Computed values

crystal, space group, system, method, remark, result
F migration toward the interior of TiSi at its Si/Ti-terminated (210) facet, -, "axes b < c < a, the most weakly bound atom of an adsorbed layer of 5.1 F atoms/nm² (5 per cell), with the others left on the surface, from its most stable site on the surface to that up to 2.15 Å deep", RPBE on rescaled rev-vdW-DF2 geometries, not checked against measurements, "Ea (overall, without ZPE) 2.32 eV"
added Be atom in a-W50Si20N30, -, "largest interstitial voids as initial sites, relaxed, arithmetic mean over sites", PBEsol on r2SCAN geometries, the same calculation in r2SCAN missed its lab check; a learned potential made the glass; single hops understate the barrier to diffusion, "migration barrier of the lowest-energy single hop, relative to its starting site 0.98 eV; saddle-point solution energy of the lowest-barrier hop vs. bulk Be 0.49 eV"
organosilicate glass (SiCOH) with one methyl group to each Si (modelled as Si22C22O33H66), -, "one NO molecule, at one cell's lowest site, centred 2.36 Å from the nearest atom of the undisturbed glass, closest contact O to H 2.67 Å, at rest", r2SCAN+rVV10, the glass is a bond-switching model; the search can miss sites where the gas takes an electron or reacts, highest harmonic frequency of the guest (host atoms fixed) 1970 cm-1; harmonic wavenumber ν̃ of the 2nd highest guest mode in a rigid glass matrix 130 cm-1; 3rd highest harmonic frequency from the guest-only partial Hessian 110 cm-1; 4th highest harmonic normal-mode frequency of the gas species with the glass network fixed 90 cm-1; 5th highest harmonic normal-mode frequency of the gas species with the glass network fixed 60 cm-1; 6th highest harmonic normal-mode frequency of the gas species with the glass network fixed 50 cm-1
amorphous oxide of In and Zn in the atomic ratio 1:2, -, "O atom (bonded to 2 In and 2 Zn; to 2 In and 3 Zn without the defect; 2.87 Å from the defect) at an O vacancy holding two H (charge 0; as two H on metals; the missing O was bonded to 2 In and 2 Zn; nearest metals In at 2.1 Å, Zn at 2.2 Å, Zn at 2.4 Å, In at 2.8 Å and Zn at 3.0 Å)", DFT-r2SCAN, not checked against measurements; a learned potential made the glass; includes a lasting rearrangement of the glass; with the core hole its sign may differ, "O 1s binding energy shift without final-state effects, relative to the O average in the defect-free film 0.18 eV; defect-induced initial-state shift in the O 1s binding energy of the same atom 0.27 eV"
amorphous oxide with a metal composition of In:Ga:Zn = 1:4:1, -, "O atom (of a hydroxyl; neighbours Ga at 1.93 Å (which has 4 O), In at 2.21 Å (5 O); H at 0.974 Å; 0.97 Å from the defect) at interstitial H (charge +1; as a hydroxyl; nearest metals Ga at 2.4 Å, Ga at 2.6 Å, In at 2.6 Å, Zn at 2.8 Å and In at 3.3 Å)", DFT-r2SCAN, "not checked against measurements; a learned potential made the glass; includes a lasting rearrangement of the glass; without the cell's charged background, about 0.2 eV higher per unit of positive charge; with the core hole its sign may differ", "O 1s binding energy shift without final-state effects, relative to the O average in the defect-free film 1.07 eV; defect-induced initial-state shift in the O 1s binding energy of the same atom 1.37 eV"
ordered GeSe0.75S0.25, "P-1, No. 2", "point defect Rh_Ge, ordered alloy, Wyckoff position 2i with 1 S and 2 Se neighbors at an average distance of 2.53 Å", DD-RSH-CAM, -, highest stable defect charge state 1 e
O-substituted N dangling bond (two Si and one Ga back-bond) near the interface of Si3N4 grown on the polar faces of Al0.25Ga0.75N, -, "interface 1, a-Si3N4 on the metal face of Al0.25Ga0.75N(0001), 1.4 Å into the Si3N4", DFT-HSE06, one site in one model; one charge is only metastable; the defect moves or rebonds away from this site; its depth differs with its charge; this method missed its lab check, energy of the 0/-2 transition level relative to the valence-band edge of Al0.25Ga0.75N 3.83 eV
reaction Ru(cymene)(chd)* + O* → Ru(cyclo[CH2CHCHCHCHCH])(cymene)* + OH* on Ru(0001) precovered with 5.0 O per nm², -, "1.59 nm² cell, chd: 1,3-cyclohexadiene, cymene: p-cymene", r2SCAN+rVV10//rev-vdW-DF2, the same calculation in rev-vdW-DF2 missed its lab check on clean surfaces' barriers; the clean surface's cell may differ in width, "change in transition-state energy from the clean surface, with both energies relative to the gas 0.39 eV"
amorphous oxide with a metal composition of In:Ga:Zn = 4:1:1, -, "In atom (bonded to 5 O; 3.15 Å from the defect) at an O vacancy holding one H (charge -1; as H on metal; the missing O was bonded to 4 In; nearest metals In at 1.8 Å, In at 2.1 Å, In at 2.5 Å, In at 2.5 Å and Ga at 3.4 Å)", LAK on r2SCAN geometries, "such values missed their lab check, which had only other elements; a learned potential made the glass; it may ionize in a larger cell; metals trap two of the electrons, and in HSE06 such forms are almost never as stable as charge +1", C_Q (e²qQ/h) of ¹¹⁵In 265 MHz
free-standing (101) slab of tetragonal (P42/nmc) Hf0.5Zr0.5O2 with 6 cation layers, -, "indexed on a 3.6 × 3.6 × 5.2 Å cell, Hf and Zr in alternate planes, 1×2 cell, bare, doped with 1 Si for Hf per 90 Å² cell, dopants in the middle layers", LDA on r2SCAN+rVV10 geometries, not checked against measurements; its sign can depend on which middle layer the dopants took, "doping-induced shift in the vacuum-level offset (high-E_vac side minus low-E_vac side, as assigned before doping) -0.02 eV"
a-As2Se3, -, "reaction As-As + H2 → As-H + H-As of one molecule with one As-As bond, at one 2.54 Å bond picked for a low transition state, with the attacked As bonded to 2 Se and 1 As, and the leaving As to 2 Se and 1 As at angles of 84° and 99° to the bond, before the molecule comes", r2SCAN+rVV10, a learned potential made the glass, Bader charge on As at the site of attack 0.36 e; net Bader charge on the departing As 0.33 e
atomic Si adsorbed on Ru/Si-terminated CsCl-type RuSi(110) precovered with 6.2 P per nm², -, 0.97 nm² cell, optB88-vdW//rev-vdW-DF2, the same calculation in rev-vdW-DF2 missed its lab check on clean surfaces, E_form using SiH4 gas and H2 gas as references 0.36 eV; coverage-induced change in adsorption energy from the clean surface (positive if weaker) 0.31 eV
bixbyite Y2O3(111) after fluorination to 3.1 bridging F atoms per nm², -, "etch step *YF2 + *O + HF(g) + HF(g) → *YF2-F + *O-H + HF(g) (HF splitting its H-F bond over YF2 and O, with a second HF as the proton's relay), periodic slab with a lateral area of 1.94 nm²", rev-vdW-DF2//r2SCAN+rVV10, not checked against measurements, reaction energy from separated reactants to separated products -1.48 eV; ΔE on going from isolated reactants to isolated products at the preferred site among those tested -1.55 eV
bixbyite In2O3, Ia-3, "Ga on In's site next to Mg on In's site, charge 0, spin 1/2, on the In site with 6 O at a mean 2.18 Å and the In site with 6 O at a mean 2.19 Å, about C1 symmetry, nucleus: O with 1 Ga at 2.15 Å, 1 Mg at 2.15 Å and 1 In at 2.33 Å, with the most spin", DFT-HSE06, "a lower, rearranged state exists", "isotropic ¹⁷O HFCC -49.3 MHz; axial component of the ¹⁷O hyperfine tensor, (A∥ − A_iso)/2 -115 MHz; electric quadrupole interaction constant eQV_zz/h of O-17 -13.2 MHz; electric field gradient asymmetry parameter 0.17; spin density integrated over the atom's Voronoi cell 0.774 electrons; PAW-sphere s spin population of the atom 0.012 electrons"
bilayer of BiTeI (I-Bi-Te from the bottom) on BiTeI (Te-Bi-I from the bottom) in AbC CaB stacking, -, "stacking listed bottom to top, anions in uppercase", r2SCAN+rVV10, not checked against measurements, ΔE_stack vs. AbC AbC 77.13 meV per unit cell; interlayer spacing d (between the facing atomic planes) 4.068 Å
isolated Sr atom on substrate-free 1T-PtS2 single layer with a cross-layer S vacancy pair on nearest-neighbour top and bottom sites, -, at the energy maximum along the penetration reaction coordinate, r2SCAN+rVV10, -, magnitude of z relative to the sheet midplane 1.24 Å; net Bader charge of Sr 1.53 e; Hirshfeld spin moment of Sr 0.00 μB; total spin moment of the cell 0.0 μB; distance of closest approach between Sr and Pt atoms 2.90 Å; distance of closest approach between Sr and S atoms 2.96 Å
Co at the coherently matched interface of an h-BN bilayer with Cu(111), -, "lowest-energy interstitial site, 1 solute per 0.66 nm², 1:1 surface-cell coincidence, twist 0°, BN strain 0.7% and 0.7%", r2SCAN+rVV10, "not checked against measurements; an idealized interface, with no sites tried inside the BN", E_seg relative to a substitutional site in bulk Cu (negative if bound) 1.01 eV
clean Pt(111), -, "ordered monolayer of the phosphonic acid C10H6F17O3P (R-PO(OH)2 → RPO3* + H2, R = 1H,1H,2H,2H-perfluorodecyl), molecules packed at 2.5 per nm², 1 to a cell", BEEF-vdW on rev-vdW-DF2 geometries, not checked against measurements, monolayer formation energy per molecule from the uncoated substrate and the vapor (negative values favorable) -0.11 eV; substrate workfunction (WF) before SAM deposition 5.92 eV
the gas-phase dissociative electron attachment e⁻ + Co(CF3)(CO)4 → Co(CO)4 + CF3⁻, -, -, r2SCAN-D4//ωB97X-D3(BJ), not checked against measurements; the double hybrid and the other functionals disagree, 0 K thermochemical threshold energy 0.59 eV
melt-quenched amorphous InGaZnO4 (quench rate 3 K/ps), -, "Ga atom (bonded to 4 O; to 5 O without the defect; 2.05 Å from the defect) at an O vacancy with one H 2.4 Å away (charge -1; as H on metal; the missing O was bonded to 2 Ga and 1 Zn; the metals nearest to the vacant site are Zn at 1.4 Å, Ga at 1.4 Å, Ga at 2.0 Å, Zn at 3.4 Å and Zn at 3.7 Å)", HSE06 on r2SCAN geometries, "such values missed their lab check; a learned potential made the glass; it may ionize in a larger cell; metals trap two of the electrons, and in HSE06 such forms are almost never as stable as charge +1", ⁷¹Ga quadrupole coupling constant (C_Q) -27.7 MHz
HfZrO4, Pc, "Mg on Hf's site next to Y on Hf's site, polar orthorhombic phase, Hf and Zr in alternate (001) planes, charge 0, spin 1/2, about C1 symmetry, nucleus: Zr with 7 O at 2.06 to 2.27 Å, 2.1 Å from the atom with the most spin", DFT-HSE06, "a lower, rearranged state exists", quadrupole interaction constant eQV_zz/h for zirconium-91 -43.5 MHz; electric field gradient asymmetry parameter 0.26; spin density integrated over the atom's Voronoi cell -0.008 electrons; PAW-sphere s spin population of the atom -0.002 electrons; d-orbital spin population in the atom's PAW sphere -0.007 electrons
otherwise clean 2×2 reconstruction of the InP(111)A face, -, "reaction Cl* + H* → HCl(g) (recombinative desorption) at two bonded surface atoms (In-Cl and P-H), 1.80 nm² slab cell", transition-state theory on ωB97M-V//r2SCAN+rVV10, r2SCAN+rVV10 missed its lab check on barriers; the products lie above the transition state, log10 of the rate constant in s⁻¹ at 400 °C 2.6; log10 of the rate constant in s⁻¹ at 550 °C 4.5; log10 of the rate constant in s⁻¹ at 700 °C 5.8
beta-trisilicon tetranitride, -, "point defect Ir_i, charge +2, spin 1/2, about Ci symmetry, nucleus: Si with 4 N at 1.72 to 1.81 Å, 3.45 Å from the atom with the most spin, mean of 2 alike", DFT-HSE06, the isotropic part lacks core polarization, ²⁹Si principal hyperfine coupling constant (smallest in magnitude) 1.11 MHz; intermediate-magnitude principal value of the ²⁹Si hyperfine tensor 1.92 MHz; ²⁹Si principal hyperfine coupling constant of largest magnitude 2.04 MHz
amorphous oxide of In and Zn in the atomic ratio 2:1, -, "In atom (bonded to 6 O; 2.68 Å from the defect) at interstitial H (charge +1; as a hydroxyl; nearest metals In at 2.6 Å, In at 2.7 Å, In at 3.0 Å, In at 3.1 Å and In at 3.1 Å)", DFT-r2SCAN, "such values missed their lab check, which had only other elements; a learned potential made the glass; includes a lasting rearrangement of the glass; the sign means little, as η is near 1", C_Q (e²qQ/h) of ¹¹⁵In 253 MHz; quadrupolar asymmetry parameter ηQ 0.91
germanium(II) telluride, "R3m, No. 160", "polar rhombohedral, tensile loading along [10-11] with the other five stress components relaxed", DFT-r2SCAN, this method missed its lab check; the functionals may not fail in the same way, "theoretical tensile strength, taken at the first true-stress peak 1.69 GPa; σ_ideal/E 0.057"
elementary step CH3CHCH2N(CH3)CH3* + * → CH3CHCHN(CH3)CH3* + H* on Ni2Al3(10-11) with Al termination, -, -, harmonic transition-state theory on RPBE//rev-vdW-DF2, -, "log10 of the forward rate coefficient in s⁻¹ at 200 °C 3.9; log10 of the forward rate coefficient in s⁻¹ at 300 °C 5.8; log10 of the forward rate coefficient in s⁻¹ at 400 °C 7.2; lg(k_rev/s⁻¹) at 300 °C, site-normalised, unit coverages 4.4"
orthorhombic (Pca2_1) Hf0.5Zr0.5O2(001) ferroelectric capacitor with Hf-terminated HfN(111) electrodes at zero bias, -, "8 cation monolayers, chemically ordered, rocksalt HfN epitaxially strained to the ferroelectric, atomically sharp interfaces, monodomain, P referenced to the Fm-3m fluorite phase", spin-polarized r2SCAN+rVV10 on geometries relaxed without spin, the same calculation in r2SCAN+rVV10 missed its lab check; the electrode is strained by up to 5.3%; includes any change in the interface's bonding, Φn(P away from electrode) − Φn(P toward electrode) 0.52 eV
gaseous GeMe3(NHtBu), -, name: (tert-butylamino)trimethylgermane, G0W0@ωB97X-D3(BJ)//ωB97X-D3(BJ), -, "electron binding energy of occupied level 1, numbered downward from the highest with degenerate levels taken together 8.4 eV; electron binding energy of occupied level 2, numbered downward from the highest with degenerate levels taken together 10.5 eV; electron binding energy of occupied level 3, numbered downward from the highest with degenerate levels taken together 11.1 eV; electron binding energy of occupied level 4, numbered downward from the highest with degenerate levels taken together 12.0 eV; electron binding energy of occupied level 5, numbered downward from the highest with degenerate levels taken together 13.0 eV; electron binding energy of occupied level 6, numbered downward from the highest with degenerate levels taken together 13.1 eV"
bare a-HfO2 surface, -, "C atom (in C2H5S; bonded to 3 H and C) of reacted EtSH (split into C2H5S (on Hf) and H (on O)), at a coverage of 0.84/nm²", PBEsol ΔSCF on r2SCAN+rVV10 geometries, "its lab check passed, but had no case like this; one small patch, and a learned potential made the glass; other products may be lower", BE(C 1s) relative to E_vac of the surface prior to adsorption (single-line experimental calibration) 289.74 eV
SiCl adsorbed on Si-terminated Mo3Si(110) precovered with 11.8 O per nm², -, 1.35 nm² cell, optB88-vdW//rev-vdW-DF2, "the same calculation in rev-vdW-DF2 missed its lab check on clean surfaces; the surface itself rearranges; the layer rearranges into a higher form than its reference, and a lower one may exist; an adsorbed state may be short-lived; the layer has a lower arrangement that the search missed; the clean surface was searched harder than the layer", coverage-induced change in adsorption energy from the clean surface (positive if weaker) 0.87 eV
Ti replacing Ni at the (110) twin boundary in NiSi with the MnP structure, -, A = 0.68 nm² per solute, RPBE, not checked against measurements; the fracture surfaces are metastable, "Rice-Wang strengthening energy per solute atom (positive = strengthening, negative = embrittling), solute left at its as-cleaved site 0.12 eV"
"Te-doped BP (F-43m, 6.25% of P sites substituted, 2.7×10²¹ cm⁻³)", -, "neutral dopants in a periodic supercell, undoped r2SCAN lattice parameters, without SOC", TASK on r2SCAN geometries, not checked against measurements, Fermi level relative to the conduction band minimum of the undoped host at the same electron concentration with a jellium background 0.500 eV